VCuO3 [R3c, #161] was studied in r²SCAN+U+rVV10, where its volumetric mass density equals 5.45 g/cm3.
V2NbO6 [Cmcm, #63] was studied in r²SCAN+U (remark: the magnetic order is undecided), where its magnetic moment equals 0.00 μB per atom.
Within r²SCAN+rVV10, As2TeS2 [P4/mbm, #127] is found to have a magnetic moment of 0.00 μB per atom.
The (102) surface of LiAlSe2 [I-42d] was studied in r2SCAN meta-GGA, where its surface energy per unit area equals 0.59 J m⁻².
Within optB86b-vdW, Cu2GeSb2S6 [Cc, #9] (non-spin-polarized) is found to have a formation energy from the elements of -0.29 eV/atom.
alpha-GeSe was studied in optB86b-vdW, where its volumetric mass density equals 5.41 g/cm3 and its signed distance to the hull of all other phases (positive above) equals 6 meV atom⁻¹. Measurements on GeSe (Pnma) find a density of 5.6 g/cm³ (orthorhombic, 298 K).
Within r²SCAN+rVV10, HfWO5 [P4/nmm] is found to have a formation energy from the elements of -2.87 eV/atom.
Within r2SCAN meta-GGA, CrTiGe [P4/nmm, #129] is found to have a cell volume per atom of 15.2 Å3/atom.